r2SCAN+rVV10 predicts that Rb2P3 (space group Fddd, #70) has a density of states effective mass for electrons of 1.7 m_0, an effective density of states in the conduction band at 300 K of 5.4e+19 per cm³, an energy difference between the first and second conduction bands of 0.02 eV, a hole eff. mass of 3.8 m_0, a DOS effective mass m*_DOS (holes) of 5.1 m_0 and an effective density of states in the valence band at 300 K of 2.9e+20 per cm³.
r2SCAN+rVV10 predicts that Cs4PbO4 (space group P21/c) has a density of states effective mass for electrons of 0.53 m_0, an effective density of states in the conduction band at 300 K of 9.7e+18 per cm³, an energy difference between the first and second conduction bands of 0.15 eV, a hole eff. mass of 4.9 m_0, a DOS effective mass m*_DOS (holes) of 5.1 m_0 and an effective density of states in the valence band at 300 K of 2.9e+20 per cm³.
r2SCAN+rVV10 gives Rb2LiRhCl6 (space group P-3m1, #164) a density of states effective mass for electrons of 4.6 m_0, an effective density of states in the conduction band at 300 K of 2.5e+20 per cm³, an energy difference between the first and second conduction bands of 0.32 eV, a hole eff. mass of 3.8 m_0, a DOS effective mass m*_DOS (holes) of 7.5 m_0 and an effective density of states in the valence band at 300 K of 5.1e+20 per cm³.
r2SCAN+rVV10 predicts that Cs2Na2ZnAs2 (space group R-3m) has a density of states effective mass for electrons of 0.27 m_0, an effective density of states in the conduction band at 300 K of 3.6e+18 per cm³, an energy difference between the first and second conduction bands of 1.73 eV, a hole eff. mass of 2.2 m_0, a DOS effective mass m*_DOS (holes) of 8.7 m_0 and an effective density of states in the valence band at 300 K of 6.4e+20 per cm³.
r2SCAN predicts that strontium nitride (space group Ia-3, #206) has a density of states effective mass for electrons of 0.26 m_0, an effective density of states in the conduction band at 300 K of 3.4e+18 per cm³, an energy difference between the first and second conduction bands of 1.56 eV, a hole eff. mass of 4.2 m_0, a DOS effective mass m*_DOS (holes) of 8.3 m_0 and an effective density of states in the valence band at 300 K of 6e+20 per cm³.
r2SCAN gives Li2CuHgCl6 (space group P1) a density of states effective mass for electrons of 10 m_0, an effective density of states in the conduction band at 300 K of 8.1e+20 per cm³, an E(next same-spin CB) − E(lowest CB) of 1.67 eV, a hole eff. mass of 11 m_0, a DOS effective mass m*_DOS (holes) of 8.3 m_0 and an effective density of states in the valence band at 300 K of 6e+20 per cm³.
r2SCAN predicts that Tl2Al2O(PO4)2 (space group P-1) has a density of states effective mass for electrons of 2.0 m_0, an effective density of states in the conduction band at 300 K of 7.1e+19 per cm³, an energy difference between the first and second conduction bands of 0.92 eV, a hole eff. mass of 4.1 m_0, a DOS effective mass m*_DOS (holes) of 6.7 m_0 and an effective density of states in the valence band at 300 K of 4.4e+20 per cm³.
r2SCAN+rVV10 gives ordered K1.5Na0.5Te (space group Ibam, #72) a density of states effective mass for electrons of 0.26 m_0, an effective density of states in the conduction band at 300 K of 3.4e+18 per cm³, an energy difference between the first and second conduction bands of 0.88 eV, a hole eff. mass of 3.4 m_0, a DOS effective mass m*_DOS (holes) of 12 m_0 and an effective density of states in the valence band at 300 K of 1e+21 per cm³.
r2SCAN predicts that Na3Er2PuS6 (space group C2/m, #12) has a density of states effective mass for electrons of 18 m_0, an effective density of states in the conduction band at 300 K of 1.9e+21 per cm³, an E(next same-spin CB) − E(lowest CB) of 0.06 eV, a DOS effective mass m*_DOS (holes) of 22 m_0, an effective density of states in the valence band at 300 K of 2.7e+21 per cm³ and a separation of the two highest valence bands in the VBM spin channel of 0.13 eV.
r2SCAN+rVV10 predicts that K2CuP3S9 (space group P21/c) has a density of states effective mass for electrons of 2.7 m_0, an effective density of states in the conduction band at 300 K of 1.1e+20 per cm³, an energy difference between the first and second conduction bands of 0.00 eV, a hole eff. mass of 7.1 m_0, a DOS effective mass m*_DOS (holes) of 6.5 m_0 and an effective density of states in the valence band at 300 K of 4.2e+20 per cm³.
r2SCAN predicts that Ba2(OH)2BrCl (space group P3m1, #156) has a density of states effective mass for electrons of 0.42 m_0, an effective density of states in the conduction band at 300 K of 6.9e+18 per cm³, an energy difference between the first and second conduction bands of 0.62 eV, a hole eff. mass of 7.9 m_0, a DOS effective mass m*_DOS (holes) of 11 m_0 and an effective density of states in the valence band at 300 K of 9.1e+20 per cm³.
r2SCAN+U gives Mn3O2F4 (space group Pmn2_1, #31) a density of states effective mass for electrons of 1.6 m_0, an effective density of states in the conduction band at 300 K of 5e+19 per cm³, an E(next same-spin CB) − E(lowest CB) of 0.00 eV, an energy separation to the opposite-spin conduction band minimum of 2.75 eV, a hole eff. mass of 3.5 m_0 and a DOS effective mass m*_DOS (holes) of 6.8 m_0.
r2SCAN gives LiScNiSn (space group F-43m, #216) a density of states effective mass for electrons of 5.3 m_0, an effective density of states in the conduction band at 300 K of 3.1e+20 per cm³, an energy difference between the first and second conduction bands of 1.42 eV, a hole eff. mass of 0.41 m_0, a DOS effective mass m*_DOS (holes) of 2.2 m_0 and an effective density of states in the valence band at 300 K of 8.5e+19 per cm³.
r2SCAN+rVV10 predicts that CsRb2Cl3 (space group P-3m1, #164) has a density of states effective mass for electrons of 0.42 m_0, an effective density of states in the conduction band at 300 K of 7e+18 per cm³, an energy difference between the first and second conduction bands of 1.22 eV, a hole eff. mass of 4.5 m_0, a DOS effective mass m*_DOS (holes) of 11 m_0 and an effective density of states in the valence band at 300 K of 9.3e+20 per cm³.
r2SCAN gives PmP3O9 (space group Cc) a density of states effective mass for electrons of 0.56 m_0, an effective density of states in the conduction band at 300 K of 1.1e+19 per cm³, an energy difference between the first and second conduction bands of 0.50 eV, a hole eff. mass of 8.9 m_0, a DOS effective mass m*_DOS (holes) of 11 m_0 and an effective density of states in the valence band at 300 K of 9.3e+20 per cm³.
r2SCAN+U predicts that Rb2KMoO4 (space group C2) has a density of states effective mass for electrons of 0.91 m_0, an effective density of states in the conduction band at 300 K of 2.2e+19 per cm³, an E(next same-spin CB) − E(lowest CB) of 0.23 eV, a hole eff. mass of 8.4 m_0, a DOS effective mass m*_DOS (holes) of 7.7 m_0 and an effective density of states in the valence band at 300 K of 5.4e+20 per cm³.
r2SCAN+rVV10 predicts that ZnAl4S7 (space group Pmn2_1, #31) has a density of states effective mass for electrons of 0.94 m_0, an effective density of states in the conduction band at 300 K of 2.3e+19 per cm³, an energy difference between the first and second conduction bands of 0.20 eV, a hole eff. mass of 2.3 m_0, a DOS effective mass m*_DOS (holes) of 3.9 m_0 and an effective density of states in the valence band at 300 K of 1.9e+20 per cm³.
r2SCAN gives Tl2ZnSnF6 (space group R-3, #148) a density of states effective mass for electrons of 2.5 m_0, an effective density of states in the conduction band at 300 K of 1e+20 per cm³, an energy difference between the first and second conduction bands of 0.78 eV, a hole eff. mass of 1.7 m_0, a DOS effective mass m*_DOS (holes) of 5.5 m_0 and an effective density of states in the valence band at 300 K of 3.2e+20 per cm³.
r2SCAN gives CaC2O4 (space group C2/m) a density of states effective mass for electrons of 7.3 m_0, an effective density of states in the conduction band at 300 K of 4.9e+20 per cm³, an energy difference between the first and second conduction bands of 0.59 eV, a hole eff. mass of 15 m_0, a DOS effective mass m*_DOS (holes) of 12 m_0 and an effective density of states in the valence band at 300 K of 1.1e+21 per cm³.
r2SCAN gives Sr4TiRuO8 (space group Cmmm, #65) a density of states effective mass for electrons of 34 m_0, an effective density of states in the conduction band at 300 K of 5e+21 per cm³, an E(next same-spin CB) − E(lowest CB) of 0.00 eV, a hole eff. mass of 1.9 m_0, a DOS effective mass m*_DOS (holes) of 2.7 m_0 and an effective density of states in the valence band at 300 K of 1.1e+20 per cm³.
r2SCAN+rVV10 predicts that LiCu5Br12 (space group C2/m, #12) has a density of states effective mass for electrons of 7.0 m_0, an effective density of states in the conduction band at 300 K of 4.6e+20 per cm³, an E(next same-spin CB) − E(lowest CB) of 0.26 eV, a hole eff. mass of 3.1 m_0, a DOS effective mass m*_DOS (holes) of 5.8 m_0 and an effective density of states in the valence band at 300 K of 3.5e+20 per cm³.
r2SCAN predicts that Ag2CmO4 (space group C2/c, #15) has a density of states effective mass for electrons of 0.83 m_0, an effective density of states in the conduction band at 300 K of 1.9e+19 per cm³, an E(next same-spin CB) − E(lowest CB) of 0.54 eV, an energy separation to the opposite-spin conduction band minimum of 0.19 eV, a hole eff. mass of 3.5 m_0 and a DOS effective mass m*_DOS (holes) of 4.8 m_0.
r2SCAN+rVV10 predicts that C4H9NO2 (space group C2/c, #15) has a density of states effective mass for electrons of 10 m_0, an effective density of states in the conduction band at 300 K of 8.5e+20 per cm³, an energy difference between the first and second conduction bands of 0.00 eV, a hole eff. mass of 4.6 m_0, a DOS effective mass m*_DOS (holes) of 6.6 m_0 and an effective density of states in the valence band at 300 K of 4.3e+20 per cm³.
r2SCAN predicts that NdCuS2 (space group P2_1/c, #14) has a density of states effective mass for electrons of 0.52 m_0, an effective density of states in the conduction band at 300 K of 9.3e+18 per cm³, an energy difference between the first and second conduction bands of 0.86 eV, a hole eff. mass of 0.72 m_0, a DOS effective mass m*_DOS (holes) of 0.93 m_0 and an effective density of states in the valence band at 300 K of 2.3e+19 per cm³.
r2SCAN predicts that Ag2MnSiS4 (space group I-42m) has a density of states effective mass for electrons of 0.44 m_0, an effective density of states in the conduction band at 300 K of 7.3e+18 per cm³, an E(next same-spin CB) − E(lowest CB) of 0.55 eV, a hole eff. mass of 2.1 m_0, a DOS effective mass m*_DOS (holes) of 5.0 m_0 and an effective density of states in the valence band at 300 K of 2.8e+20 per cm³.
r2SCAN+rVV10 predicts that RbAgZnSe2 (space group Cmme, #67) has a density of states effective mass for electrons of 0.28 m_0, an effective density of states in the conduction band at 300 K of 3.6e+18 per cm³, an energy difference between the first and second conduction bands of 0.78 eV, a hole eff. mass of 0.72 m_0, a DOS effective mass m*_DOS (holes) of 1.0 m_0 and an effective density of states in the valence band at 300 K of 2.6e+19 per cm³.
r2SCAN+rVV10 predicts that Na2LaPuSe4 (space group P2/m, #10) has a density of states effective mass for electrons of 11 m_0, an effective density of states in the conduction band at 300 K of 8.7e+20 per cm³, an E(next same-spin CB) − E(lowest CB) of 0.03 eV, a DOS effective mass m*_DOS (holes) of 19 m_0, an effective density of states in the valence band at 300 K of 2.1e+21 per cm³ and a separation of the two highest valence bands in the VBM spin channel of 0.00 eV.
r2SCAN gives thallium chlorate (space group R3m, #160) a density of states effective mass for electrons of 1.8 m_0, an effective density of states in the conduction band at 300 K of 6e+19 per cm³, an energy difference between the first and second conduction bands of 1.38 eV, a hole eff. mass of 4.1 m_0, a DOS effective mass m*_DOS (holes) of 8.3 m_0 and an effective density of states in the valence band at 300 K of 6e+20 per cm³.
r2SCAN+rVV10 predicts that Rb3ScSb2Te6 (space group C2/m, #12) has a density of states effective mass for electrons of 1.5 m_0, an effective density of states in the conduction band at 300 K of 4.8e+19 per cm³, an energy difference between the first and second conduction bands of 0.23 eV, a hole eff. mass of 0.51 m_0, a DOS effective mass m*_DOS (holes) of 3.8 m_0 and an effective density of states in the valence band at 300 K of 1.8e+20 per cm³.
r2SCAN+U+rVV10 gives Na2Mn2(C2O4)(SO3)2·2H2O (space group C2/c, #15) a density of states effective mass for electrons of 13 m_0, an effective density of states in the conduction band at 300 K of 1.2e+21 per cm³, an E(next same-spin CB) − E(lowest CB) of 0.00 eV, a hole eff. mass of 23 m_0, a DOS effective mass m*_DOS (holes) of 11 m_0 and an effective density of states in the valence band at 300 K of 9.4e+20 per cm³.
r2SCAN predicts that CuUO4 (space group P21/c) has a density of states effective mass for electrons of 4.9 m_0, an effective density of states in the conduction band at 300 K of 2.7e+20 per cm³, an E(next same-spin CB) − E(lowest CB) of 0.07 eV, a hole eff. mass of 4.1 m_0, a DOS effective mass m*_DOS (holes) of 4.9 m_0 and an effective density of states in the valence band at 300 K of 2.7e+20 per cm³.
r2SCAN+rVV10 gives MnSn2S3 (space group Pnma, #62) a density of states effective mass for electrons of 0.47 m_0, an effective density of states in the conduction band at 300 K of 8.2e+18 per cm³, an E(next same-spin CB) − E(lowest CB) of 0.00 eV, a hole eff. mass of 0.31 m_0, a DOS effective mass m*_DOS (holes) of 0.47 m_0 and an effective density of states in the valence band at 300 K of 8.1e+18 per cm³.